First-principles data

At the HSE06 on r²SCAN+rVV10 geometries level, rocksalt-structured Al₀.₆₇Sc₀.₃₃N with 4.17% of its cation sites taken by Mg and 4.17% by Si (stress-free, one quasi-random Al28Sc16Si2Mg2N48 cell) (remark: the same calculation in r2SCAN+rVV10 missed its lab check) shows a ΔE relative to wurtzite of 120.9 meV per formula unit.

At the r²SCAN+rVV10 level, layered hexagonal (held flat) AlN with Sr on 12.5% of the cation sites and Si on 12.5% of the cation sites (stress-free, one quasi-random Al36Sr6Si6N48 cell) (remark: not checked against measurements) shows a ΔE relative to wurtzite of 348.8 meV per formula unit.

According to LDA, rock salt AlN with Be on 12.5% of the cation sites and Sn on 12.5% of the cation sites (stress-free, one quasi-random Al36Be6Sn6N48 cell) (remark: the same calculation in r2SCAN+rVV10 missed its lab check) has a ΔE relative to wurtzite of 302.7 meV per formula unit.

At the r2SCAN level, rocksalt-structured Al₀.₆₇Sc₀.₃₃N with 4.17% of its cation sites taken by Zn and 4.17% by Hf (stress-free, one quasi-random Al28Sc16Hf2Zn2N48 cell) (remark: the same calculation in r2SCAN+rVV10 missed its lab check) shows a ΔE relative to wurtzite of 138.2 meV per formula unit.

According to r2SCAN, rocksalt-structured AlN with 8.33% of its cation sites taken by Be and 8.33% by Ge (stress-free, one quasi-random Al40Be4Ge4N48 cell) (remark: the same calculation in r2SCAN+rVV10 missed its lab check) has a ΔE relative to wurtzite of 428.5 meV per formula unit.

According to r2SCAN, anion-site As-doped (2.08%) layered hexagonal Al₀.₇₅Sc₀.₂₅N, constrained flat (stress-free, one quasi-random Al36Sc12N47As cell) (remark: not checked against measurements) has a ΔE relative to wurtzite of 173.0 meV per formula unit.

According to PBEsol, GaN in the flat-layer P6_3/mmc-type hexagonal structure (planarity imposed), with Sr on 16.7% and Ge on 16.7% of cation sites (stress-free, one quasi-random Ga32Sr8Ge8N48 cell) (remark: not checked against measurements) has a ΔE relative to wurtzite of 405.4 meV per formula unit.

At the r²SCAN+rVV10 level, rock salt AlN with Mg on 12.5% of the cation sites and compensating vacancies on 4.17% of the N sites (stress-free, one quasi-random Al42Mg6N46 cell) (remark: this method missed its lab check) shows a ΔE relative to wurtzite of 195.3 meV per formula unit.